Computed values

* gaseous WCl4Br, name: bromotetrachlorotungsten: ωB97M-V//ωB97X-D3(BJ) W 5d share of the extra electron's orbital in the relaxed anion 66 %, Cl 3p share of the extra electron's orbital in the relaxed anion 20 %, Br 4p share of the extra electron's orbital in the relaxed anion 10 %, root-mean-square radius of the extra electron's orbital in the relaxed anion 1.8 Å
* gaseous WH2, name: tungsten dihydride: ωB97M-V//ωB97X-D3(BJ) W 5d share of the extra electron's orbital in the relaxed anion 100 %, root-mean-square radius of the extra electron's orbital in the relaxed anion 1.3 Å
* gaseous WO2H, name: hydridodioxotungsten: ωB97M-V//ωB97X-D3(BJ) (remark: a ground state's spin is unsure; spin-contaminated) W 5d share of the extra electron's orbital in the relaxed anion 67 %, W 6s share of the extra electron's orbital in the relaxed anion 25 %, O 2p share of the extra electron's orbital in the relaxed anion 6 %, root-mean-square radius of the extra electron's orbital in the relaxed anion 1.5 Å
* gaseous WCl2Br2, name: dibromodichlorotungsten: ωB97M-V//ωB97X-D3(BJ) W 5d share of the extra electron's orbital in the relaxed anion 70 %, Br 4p share of the extra electron's orbital in the relaxed anion 13 %, Cl 3p share of the extra electron's orbital in the relaxed anion 12 %, root-mean-square radius of the extra electron's orbital in the relaxed anion 1.8 Å
* gaseous WBr4, name: tungsten tetrabromide: ωB97M-V//ωB97X-D3(BJ) W 5d share of the extra electron's orbital in the relaxed anion 69 %, Br 4p share of the extra electron's orbital in the relaxed anion 26 %, root-mean-square radius of the extra electron's orbital in the relaxed anion 1.8 Å
* gaseous WF4, name: tungsten tetrafluoride: ωB97M-V//ωB97X-D3(BJ) W 5d share of the extra electron's orbital in the relaxed anion 79 %, F 2p share of the extra electron's orbital in the relaxed anion 15 %, root-mean-square radius of the extra electron's orbital in the relaxed anion 1.3 Å
* gaseous WMe5, name: pentamethyltungsten: ωB97M-V//ωB97X-D3(BJ) W 5d share of the extra electron's orbital in the relaxed anion 88 %, H 1s share of the extra electron's orbital in the relaxed anion 9 %, root-mean-square radius of the extra electron's orbital in the relaxed anion 1.5 Å
* gaseous WOS2, name: oxodisulfidotungsten: ωB97M-V//ωB97X-D3(BJ) W 5d share of the extra electron's orbital in the relaxed anion 69 %, W 6s share of the extra electron's orbital in the relaxed anion 24 %, root-mean-square radius of the extra electron's orbital in the relaxed anion 1.4 Å
* gaseous WO(OH)2, name: dihydroxooxotungsten: ωB97M-V//ωB97X-D3(BJ) W 5d share of the extra electron's orbital in the relaxed anion 83 %, W 6s share of the extra electron's orbital in the relaxed anion 7 %, O 2p share of the extra electron's orbital in the relaxed anion 5 %, root-mean-square radius of the extra electron's orbital in the relaxed anion 1.4 Å
* gaseous WCp(CO)(NO), name: carbonyl(cyclopentadienyl)(nitrosyl)tungsten: ωB97M-V//ωB97X-D3(BJ) W 5d share of the extra electron's orbital in the relaxed anion 54 %, C 2p share of the extra electron's orbital in the relaxed anion 26 %, O 2p share of the extra electron's orbital in the relaxed anion 16 %, root-mean-square radius of the extra electron's orbital in the relaxed anion 1.8 Å
* gaseous WF6, name: tungsten hexafluoride: ωB97M-V//ωB97X-D3(BJ) W 5d share of the extra electron's orbital in the relaxed anion 65 %, F 2p share of the extra electron's orbital in the relaxed anion 28 %, share of the extra electron's orbital in the relaxed anion that lies outside the free atoms' occupied shells 7 %, root-mean-square radius of the extra electron's orbital in the relaxed anion 1.3 Å
* gaseous WO2(OH)(OtBu), name: (tert-butoxo)(hydroxo)dioxotungsten: ωB97M-V//ωB97X-D3(BJ) W 5d share of the extra electron's orbital in the relaxed anion 62 %, O 2p share of the extra electron's orbital in the relaxed anion 16 %, W 6s share of the extra electron's orbital in the relaxed anion 11 %, root-mean-square radius of the extra electron's orbital in the relaxed anion 1.6 Å
* gaseous WF2Cl, name: chlorodifluorotungsten: ωB97M-V//ωB97X-D3(BJ) W 5d share of the extra electron's orbital in the relaxed anion 52 %, W 6s share of the extra electron's orbital in the relaxed anion 44 %, root-mean-square radius of the extra electron's orbital in the relaxed anion 1.9 Å
* gaseous WCl5(NHMe2), name: pentachloro(dimethylamine)tungsten: ωB97M-V//ωB97X-D3(BJ) W 5d share of the extra electron's orbital in the relaxed anion 68 %, Cl 3p share of the extra electron's orbital in the relaxed anion 28 %, root-mean-square radius of the extra electron's orbital in the relaxed anion 1.7 Å
* gaseous WF4(OH), name: tetrafluoro(hydroxo)tungsten: ωB97M-V//ωB97X-D3(BJ) (remark: a ground state's spin is unsure) W 5d share of the extra electron's orbital in the relaxed anion 72 %, F 2p share of the extra electron's orbital in the relaxed anion 22 %, share of the extra electron's orbital in the relaxed anion that lies outside the free atoms' occupied shells 6 %, root-mean-square radius of the extra electron's orbital in the relaxed anion 1.3 Å
* gaseous WO2Br, name: bromodioxotungsten: ωB97M-V//ωB97X-D3(BJ) W 5d share of the extra electron's orbital in the relaxed anion 62 %, W 6s share of the extra electron's orbital in the relaxed anion 33 %, O 2p share of the extra electron's orbital in the relaxed anion 4 %, root-mean-square radius of the extra electron's orbital in the relaxed anion 1.6 Å
* gaseous WCl5(NHMe), name: pentachloro(methylamido)tungsten: ωB97M-V//ωB97X-D3(BJ) W 5d share of the extra electron's orbital in the relaxed anion 67 %, Cl 3p share of the extra electron's orbital in the relaxed anion 27 %, root-mean-square radius of the extra electron's orbital in the relaxed anion 1.7 Å